Calculated properties

Calculations on a pair of hydrogen and oxygen interstitials in RuAl (ruthenium aluminide) (Pm-3m) (CsCl type structure, 108-site supercell, 2.30 Å apart, sharing 1 host neighbour, H beside 2 Ru and 2 Al, O beside 2 Al and 2 Ru) with r2SCAN meta-GGA yield a change in relaxation volume upon pair formation of 0.0 Å3, a largest shift in position of any host atom of 0.35 Å, a net Bader charge of hydrogen of -0.47 e, a shortest H-Ru interatomic distance of 1.66 Å, a net Bader charge of oxygen of -1.41 e and a shortest O-Al interatomic distance of 1.82 Å.

Calculations on the W_Ru-N_i pair in Ru (ruthenium) (P6_3/mmc) (96-site supercell, 2.02 Å apart, sharing 4 host neighbours, N beside 5 Ru) with r2SCAN meta-GGA yield a change in relaxation volume upon pair formation of -0.2 Å3, a largest shift in position of any host atom of 0.14 Å, a net Bader charge of tungsten of 1.05 e, a shortest W-Ru interatomic distance of 2.59 Å, a displacement of W from the ideal lattice site of 0.12 Å and a net Bader charge of nitrogen of -1.19 e.